Calculated properties

ωB97X-D3(BJ) run on gaseous HfF4(OMe2)⁺, doublet, in loosely held pieces, cation of: (dimethyl ether)tetrafluorohafnium finished: zero-point vibrational energy (ZPVE) = 2.331 eV